Formula  Symmetry  System  Method  Remark  Result  measured
Co19Ir5  P-3m1  -  r2SCAN  -  formation energy 0.0 eV per atom  -
Mn13Si2  P-1  -  r2SCAN  the magnetic order is undecided  largest atomic moment 3.51 μB; magnetisation 0.00 T; size of the spin polarisation at Fermi level 0.00 %  -
Ti12Ta6Sn5C12Sb4  P-62m  -  r2SCAN  -  shear modulus 50 GPa; Young's modulus 132 GPa  -
hexagonal UPt3  -  -  r2SCAN  -  shear modulus 43 GPa; Young's modulus 120 GPa  -
Ni6GaO8  Fm-3m  -  r2SCAN  -  shear modulus 44 GPa; Young's modulus 123 GPa  -
YSiTe3  P21/c  -  r2SCAN+rVV10  -  energy of a vacancy of Te in a face 1.45 eV  -
rosiaite-type CaSb2O6  -  -  HSE06  -  calculated band gap 4.8 eV  band gap 3.6 eV (layered structure)
ordered K0.75Na0.25LaO2  Pmm2  -  r2SCAN  -  density 4.71 g/cm³; energy above competing phases 36 meV/atom; cohesive energy 5.46 eV/atom  -
VCr2(100)  I4/mmm  -  r2SCAN  -  surface energy 2.5 J/m²  -
Mn2AgAl(001)  P4/mmm  slab: large  RPBE  -  adsorption energy of H by RPBE -0.39 eV; adsorption energy of N by RPBE -1.62 eV; adsorption energy of H less that of N by RPBE 1.22 eV  -
ordered Mg0.75Cd0.25BeH4  P-4  -  r2SCAN  -  volume 11 Å³ per atom  -
CuGa2O2(PO4)  C2/c  (010)-oriented surface  r2SCAN  -  ionization energy 5.7 eV  -
Cu3S4  Fd-3m  -  r2SCAN  -  density 4.61 g/cm³; energy above competing phases 154 meV/atom; cohesive energy 3.45 eV/atom; states at Fermi level 0.87 per eV per atom  -
WRe5Ga6Si6  Pmm2  -  r2SCAN  -  volume 14 Å³ per atom  -
Ti5Os8Ge3(100)  Pm-3m  -  r2SCAN  -  work function 3.7 eV  -
CaPd2Ga2  I4/mmm  (001) surface  r2SCAN  -  work function 2.7 eV  -
MgSe2  Pnnm  -  r2SCAN  -  volume 23 Å³ per atom  -
Ni5SiBi(001)  I4/mmm  -  RPBE  -  adsorption energy of O by RPBE 1.65 eV; adsorption energy of OH by RPBE 0.74 eV; adsorption energy of O less that of OH by RPBE 0.91 eV  -
Y2C(01-13)  P-3m1  -  r2SCAN  -  surface energy 0.9 J/m²  -
NaMg2Hf2Zr  P-6m2  -  r2SCAN+rVV10  -  magnetic moment 0.0 μB per atom  -
Cd2ZnBeS4  Pc  -  r2SCAN  -  density 4.30 g/cm³; energy above competing phases 19 meV/atom; cohesive energy 3.33 eV/atom  -
SmRu2Si2(102)  Pnma  -  r2SCAN  -  surface energy 1.8 J/m²  -
ordered NiGe0.75Si0.25(016)  P21/m  without spin polarization  r2SCAN+rVV10  -  work function 4.6 eV  -
Dy2O3  C2/m  -  r2SCAN  -  density 9.06 g/cm³  Dy2O3 (Ia-3): density 8.16 g/cm³
Y2MgGeO6(010)  P21/c  -  DD-RSH-CAM, as a correction to r2SCAN  -  ionisation energy by DD-RSH-CAM 8.63 eV; electron affinity by DD-RSH-CAM 0.57 eV  -
NbPdAs8  P-31c  -  r2SCAN+rVV10  -  formation energy -0.2 eV per atom  -
Sr4Al6O12Te sodalite  -  nitrogen at the oxygen position (N_O)  r2SCAN, against HSE06's band edges  -  dopant acceptor level above the valence-band top 1.21 eV; defect's deepest level, from the nearer band edge 1.21 eV  -
CdZnBe2Te4  I-4  -  r2SCAN+rVV10  -  magnetic moment 0.0 μB per atom  -
Ca3Sn2Se2S3  I4/mmm  -  the study of doping limits (r2SCAN+rVV10, against HSE06's band edges)  -  p-type doping limit above the valence-band top -1.43 eV; n-type doping limit below the conduction-band bottom 0.50 eV  -
Gd5IrSb4  I4/m  -  r2SCAN+rVV10  -  formation energy -1.1 eV per atom  -
Zn3Sn3As2P4  I-42d  -  r2SCAN+rVV10  -  density 4.93 g/cm³; energy above competing phases 4 meV/atom; cohesive energy 3.24 eV/atom  -
Ti11IrO24  C2  -  r2SCAN+U  -  volume 12 Å³ per atom  -